{"formula": "Pca2₁ HfO₂ with 12.5% Ti on the cation sites", "case": "zero pressure, single Hf₂₈Ti₄O₆₄ SQS realization, uniform (no nucleation or domain walls) switching through the tetragonal phase", "xc": "r2SCAN meta-GGA", "remark": "not checked against measurements; the tetragonal structure is distorted", "polarisation switching barrier [meV per formula unit]": 60.5, "energy of the polarization-reversed state with respect to the starting state, for a fixed dopant arrangement [meV per formula unit]": 3.1, "spontaneous polarization P_s (half the switched charge along c) [μC/cm2]": 51.1}
{"formula": "polar orthorhombic (Pca21) ZrO2 with Ce on 12.5% of the cation sites, with the dopants filling adjacent cation planes in turn, normal to the polar phase's a axis", "case": "stress-free, Zr28Ce4O64 cell, uniform polarization reversal through the tetragonal structure", "xc": "HSE06 on r²SCAN+rVV10 geometries", "remark": "not checked against measurements", "polarisation switching barrier [meV per formula unit]": 23.7}
{"formula": "Pca2₁ HfO₂ with 6.25% Ce on the cation sites", "case": "zero stress, single Hf₃₀Ce₂O₆₄ SQS, lowest-energy unconstrained switching path found, 32 f.u. reversed", "xc": "DFT-LDA", "remark": "not checked against measurements", "polarisation switching barrier [meV per formula unit]": 55.7}
{"formula": "wurtzite AlN doped with 45.8% Sc on the cation sites", "case": "zero stress, single Al₂₆Sc₂₂N₄₈ SQS, lowest-energy unconstrained switching path found, 48 f.u. reversed", "xc": "r²SCAN+rVV10", "remark": "not checked against measurements; the saddle is unconfirmed", "polarisation switching barrier [meV per formula unit]": 21.0}
{"formula": "Sr-Sn co-doped wurtzite GaN with 25% Sr and 25% Sn on the cation sites", "case": "no applied stress, one quasirandom Ga₂₄Sr₁₂Sn₁₂N₄₈ supercell, single-domain homogeneous reversal by way of the h-BN-type structure", "xc": "r2SCAN meta-GGA", "remark": "not checked against measurements; a structure has almost no gap, so the k-mesh may be too coarse; an electronic state is unsure", "polarisation switching barrier [meV per formula unit]": 280.9, "energy of the polarization-reversed state with respect to the starting state, for a fixed dopant arrangement [meV per formula unit]": -5.6}
{"formula": "Ga/Nb co-substituted Pca2₁ ZrO₂ (Ga on 6.25% of cation sites, Nb on 6.25% of cation sites)", "case": "stress-free, one Zr₂₈Ga₂Nb₂O₆₄ SQS, homogeneous ferroelectric reversal, oxygen shifting across the cation planes via the Pbcm phase", "xc": "HSE06 on r²SCAN+rVV10 geometries", "remark": "not checked against measurements", "polarisation switching barrier [meV per formula unit]": 154.3}
{"formula": "polar orthorhombic (Pca21) Hf0.5Zr0.5O2 with Y on 6.25% of the cation sites and compensating vacancies on 1.56% of the O sites", "case": "(111) film at -1% biaxial strain, one quasi-random Hf15Zr15Y2O63 cell, uniform polarization reversal with the polar and spacer layers swapping roles", "xc": "r²SCAN+rVV10", "remark": "not checked against measurements", "polarisation switching barrier [meV per formula unit]": 49.1, "energy of the polarization-reversed state with respect to the starting state, for a fixed dopant arrangement [meV per formula unit]": 18.4, "spontaneous polarization P_s (half the switched charge along c) [μC/cm2]": 51.1, "spontaneous polarization along the film normal [μC/cm2]": 30.1}
{"formula": "polar orthorhombic (Pca21) ZrO2 with Lu on 12.5% of the cation sites and Nb on 12.5% of the cation sites", "case": "stress-free, one quasi-random Zr24Lu4Nb4O64 cell, lowest unconstrained path found for polarization reversal in 32 formula units", "xc": "r²SCAN+rVV10", "remark": "not checked against measurements", "polarisation switching barrier [meV per formula unit]": 24.2}
{"formula": "Pca2₁ ZrO₂ with 6.25% Si on the cation sites", "case": "σ = 0, one Zr₃₀Si₂O₆₄ SQS supercell, coherent polarization reversal with polar/spacer layer exchange", "xc": "r²SCAN+rVV10", "remark": "not checked against measurements; the path passes a structure below both polar states", "polarisation switching barrier [meV per formula unit]": 13.1}
{"formula": "wurtzite GaN doped with 16.7% Y on the cation sites", "case": "-3% biaxially strained (0001) film, disorder represented by a single Ga₄₀Y₈N₄₈ SQS, concerted polarization flip through the flat-layered hexagonal structure", "xc": "r²SCAN+rVV10", "remark": "not checked against measurements", "polarisation switching barrier [meV per formula unit]": 551.1, "energy of the polarization-reversed state with respect to the starting state, for a fixed dopant arrangement [meV per formula unit]": 4.7}
{"formula": "polar orthorhombic (Pca21) HfO2 with Ni on 3.12% of the cation sites and compensating vacancies on 1.56% of the O sites", "case": "stress-free, one quasi-random Hf31NiO63 cell, uniform polarization reversal with oxygen crossing the cation planes, through Pbcm", "xc": "HSE06 on r²SCAN+rVV10 geometries", "remark": "not checked against measurements", "polarisation switching barrier [meV per formula unit]": 193.3}
{"formula": "polar orthorhombic (Pca21) HfO₂ with Sr on 3.12% of the cation sites and compensating vacancies on 1.56% of the O sites", "case": "Hf₃₁SrO₆₃ SQS (one configuration), (111) film strained biaxially by 0%, collective polarization reversal, anions crossing the cation planes, Pbcm-mediated", "xc": "DFT-LDA", "remark": "not checked against measurements", "polarisation switching barrier [meV per formula unit]": 158.9, "energy of the polarization-reversed state with respect to the starting state, for a fixed dopant arrangement [meV per formula unit]": -0.2, "spontaneous polarization P_s (half the switched charge along c) [μC/cm2]": 65.4}
{"formula": "polar orthorhombic (Pca21) Hf0.5Zr0.5O2 with Gd on 6.25% of the cation sites and compensating vacancies on 1.56% of the O sites", "case": "(111) film at -1% biaxial strain, one quasi-random Hf15Zr15Gd2O63 cell, uniform polarization reversal with oxygen crossing the cation planes, through Pbcm", "xc": "DFT-LDA", "remark": "not checked against measurements", "polarisation switching barrier [meV per formula unit]": 137.8, "energy of the polarization-reversed state with respect to the starting state, for a fixed dopant arrangement [meV per formula unit]": 6.4, "spontaneous polarization P_s (half the switched charge along c) [μC/cm2]": 65.3}
{"formula": "polar orthorhombic (Pca21) Hf0.5Zr0.5O2 with Fe on 18.8% of the cation sites and compensating vacancies on 4.69% of the O sites", "case": "stress-free, one quasi-random Hf13Zr13Fe6O61 cell, uniform polarization reversal through the tetragonal structure", "xc": "GGA-PBEsol", "remark": "not checked against measurements; an electronic state is unsure; the tetragonal structure is no minimum here, so the path may pass by others", "polarisation switching barrier [meV per formula unit]": 33.8, "energy of the polarization-reversed state with respect to the starting state, for a fixed dopant arrangement [meV per formula unit]": 14.0, "spontaneous polarization P_s (half the switched charge along c) [μC/cm2]": 43.7}
{"formula": "Pca2₁ HfO₂ with an uncompensated oxygen-vacancy concentration of 1.56% of the O sublattice", "case": "(111) film at 0% biaxial strain, Hf32O63 cell, lowest unconstrained path found for polarization reversal in 32 formula units", "xc": "r2SCAN meta-GGA", "remark": "not checked against measurements; a path that begins at a vacancy wasn't tried", "polarisation switching barrier [meV per formula unit]": 56.3}
{"formula": "polar orthorhombic (Pca21) ZrO₂ with Sr on 3.12% of the cation sites and compensating vacancies on 1.56% of the O sites", "case": "(111) layer under equibiaxial strain of +2%, one Zr₃₁SrO₆₃ special quasi-random cell, domain-wall-free switching with interchange of spacer and polar sublayers", "xc": "HSE06 on r²SCAN+rVV10 geometries", "remark": "not checked against measurements", "polarisation switching barrier [meV per formula unit]": 28.3}
{"formula": "wurtzite AlN doped with 16.7% Gd on the cation sites", "case": "(0001) film, +3% biaxial strain, one Al₄₀Gd₈N₄₈ SQS, lowest-barrier unconstrained switching path found, 48 f.u.", "xc": "GGA-PBEsol", "remark": "not checked against measurements", "polarisation switching barrier [meV per formula unit]": 52.5}
{"formula": "polar orthorhombic (Pca21) HfO₂ with Y on 12.5% of the cation sites and F on 6.25% of the anion sites", "case": "stress-free, one Hf₂₈Y₄O₆₀F₄ SQS, homogeneous ferroelectric reversal, oxygen shifting across the cation planes via the Pbcm phase", "xc": "DFT-LDA", "remark": "not checked against measurements", "polarisation switching barrier [meV per formula unit]": 153.7, "energy of the polarization-reversed state with respect to the starting state, for a fixed dopant arrangement [meV per formula unit]": 10.3, "spontaneous polarization P_s (half the switched charge along c) [μC/cm2]": 63.6}
{"formula": "Ca-Si co-doped wurtzite GaN with 8.33% Ca and 8.33% Si on the cation sites", "case": "no applied stress, one quasirandom Ga₄₀Ca₄Si₄N₄₈ supercell, single-domain homogeneous reversal by way of the h-BN-type structure", "xc": "DFT-LDA", "remark": "not checked against measurements", "polarisation switching barrier [meV per formula unit]": 409.1, "energy of the polarization-reversed state with respect to the starting state, for a fixed dopant arrangement [meV per formula unit]": 0.6, "spontaneous polarization P_s (half the switched charge along c) [μC/cm2]": 134.8}
{"formula": "noncentrosymmetric orthorhombic Pca2₁ polymorph of ZrO₂", "case": "(001) film at +1% in-plane biaxial strain, single-domain switching, polar and nonpolar (spacer) layers trading places", "xc": "HSE06 on r²SCAN+rVV10 geometries", "remark": "not checked against measurements", "polarisation switching barrier [meV per formula unit]": 41.9}
{"formula": "In/Nb co-substituted Pca2₁ ZrO₂ (In on 12.5% of cation sites, Nb on 12.5% of cation sites)", "case": "σ = 0, one Zr₂₄In₄Nb₄O₆₄ SQS supercell, coherent polarization reversal with polar/spacer layer exchange", "xc": "r²SCAN+rVV10", "remark": "not checked against measurements", "polarisation switching barrier [meV per formula unit]": 37.0, "energy of the polarization-reversed state with respect to the starting state, for a fixed dopant arrangement [meV per formula unit]": 0.9, "spontaneous polarization P_s (half the switched charge along c) [μC/cm2]": 53.1}
{"formula": "wurtzite Al₀.₆₇Sc₀.₃₃N doped with 16.7% B on the cation sites", "case": "(0001) film, 0% biaxial strain, one Al₂₄Sc₁₆B₈N₄₈ SQS, lowest-barrier unconstrained switching path found, 48 f.u.", "xc": "DFT-LDA", "remark": "not checked against measurements", "polarisation switching barrier [meV per formula unit]": 58.3}
{"formula": "polar orthorhombic (Pca21) ZrO2 with Ca on 3.12% of the cation sites and compensating vacancies on 1.56% of the O sites", "case": "(001) film at -2% biaxial strain, one quasi-random Zr31CaO63 cell, lowest unconstrained path found for polarization reversal in 32 formula units", "xc": "DFT-LDA", "remark": "not checked against measurements", "polarisation switching barrier [meV per formula unit]": 16.7}
{"formula": "Pca2₁ HfO₂ with 6.25% Ti on the cation sites", "case": "(001) layer under equibiaxial strain of -1%, one Hf₃₀Ti₂O₆₄ special quasi-random cell, domain-wall-free switching with interchange of spacer and polar sublayers", "xc": "GGA-PBEsol", "remark": "not checked against measurements", "polarisation switching barrier [meV per formula unit]": 79.8, "energy of the polarization-reversed state with respect to the starting state, for a fixed dopant arrangement [meV per formula unit]": 0.0, "spontaneous polarization P_s (half the switched charge along c) [μC/cm2]": 58.2}
{"formula": "polar orthorhombic (Pca21) ZrO2 with Cr on 12.5% of the cation sites and compensating vacancies on 3.12% of the O sites", "case": "stress-free, one quasi-random Zr28Cr4O62 cell, uniform polarization reversal with the polar and spacer layers swapping roles", "xc": "HSE06 on r²SCAN+rVV10 geometries", "remark": "not checked against measurements", "polarisation switching barrier [meV per formula unit]": 75.3}
{"formula": "wurtzite GaN doped with 4.17% B on the cation sites", "case": "-2% biaxially strained (0001) film, disorder represented by a single Ga₄₆B₂N₄₈ SQS, concerted polarization flip through the flat-layered hexagonal structure", "xc": "r2SCAN meta-GGA", "remark": "not checked against measurements", "polarisation switching barrier [meV per formula unit]": 604.3, "energy of the polarization-reversed state with respect to the starting state, for a fixed dopant arrangement [meV per formula unit]": 0.0}
{"formula": "wurtzite Al0.67Sc0.33N with Y on 12.5% of the cation sites", "case": "stress-free, one quasi-random Al26Sc16Y6N48 cell, uniform polarization reversal through the layered hexagonal structure", "xc": "GGA-PBEsol", "remark": "not checked against measurements", "polarisation switching barrier [meV per formula unit]": 59.9, "energy of the polarization-reversed state with respect to the starting state, for a fixed dopant arrangement [meV per formula unit]": 7.3}
{"formula": "polar orthorhombic (Pca21) ZrO2 with Ce on 6.25% of the cation sites", "case": "stress-free, one quasi-random Zr30Ce2O64 cell, lowest unconstrained path found for polarization reversal in 32 formula units", "xc": "HSE06 on r²SCAN+rVV10 geometries", "remark": "not checked against measurements", "polarisation switching barrier [meV per formula unit]": 30.6}
{"formula": "In/Ta co-substituted Pca2₁ Hf₀.₅Zr₀.₅O₂ (In on 3.12% of cation sites, Ta on 3.12% of cation sites)", "case": "stress-free, one Hf₁₅Zr₁₅InTaO₆₄ SQS, homogeneous ferroelectric reversal, oxygen shifting across the cation planes via the Pbcm phase", "xc": "r²SCAN+rVV10", "remark": "not checked against measurements", "polarisation switching barrier [meV per formula unit]": 147.8, "energy of the polarization-reversed state with respect to the starting state, for a fixed dopant arrangement [meV per formula unit]": 0.3, "spontaneous polarization P_s (half the switched charge along c) [μC/cm2]": 67.6}
{"formula": "wurtzite Ga₀.₇₅Sc₀.₂₅N with charge-compensating vacancies on 4.17% of cation sites and 4.17% of N sites", "case": "zero stress, single Ga₃₄Sc₁₂N₄₆ SQS, lowest-energy unconstrained switching path found, 48 f.u. reversed", "xc": "r²SCAN+rVV10", "remark": "not checked against measurements", "polarisation switching barrier [meV per formula unit]": 98.4}
{"formula": "wurtzite GaN with Be on 6.25% of the cation sites and compensating vacancies on 2.08% of the N sites", "case": "zero stress, single Ga₄₅Be₃N₄₇ SQS, lowest-energy unconstrained switching path found, 48 f.u. reversed", "xc": "GGA-PBEsol", "remark": "not checked against measurements", "polarisation switching barrier [meV per formula unit]": 106.1}
{"formula": "wurtzite GaN:Zr with 6.25% cation-site substitution and 2.08% of cation sites vacant for charge compensation", "case": "zero stress, single Ga₄₄Zr₃N₄₈ SQS, lowest-energy unconstrained switching path found, 48 f.u. reversed", "xc": "GGA-PBEsol", "remark": "not checked against measurements", "polarisation switching barrier [meV per formula unit]": 96.5}